Simulation summary

Crystal; System; Functional; Remark; Decimal log of the ratio of uptake rates on TiN(100) and on SiO2 at 150 °C; Decimal log of the ratio of uptake rates on TiN(100) and on SiO2 at 250 °C; Decimal log of the ratio of uptake rates on TiN(100) and on SiO2 at 350 °C
TiN(100) (bare) versus OH-terminated a-SiO2 at 4.1 per nm²; initial uptake of ZrCl4 with no inhibitor, precursor at 10 Pa; transition-state theory on rev-vdW-DF2//r²SCAN+rVV10 (no better than guessing on published processes); "this method missed its lab check on sticking probabilities; first steps on ideal surfaces, not a film's selectivity; one patch of a glass that a learned potential made; the slab has a lower form; this approach missed its lab check on selectivity; uptake on TiN(100) may be too high"; 0.1; 0.5; 1.1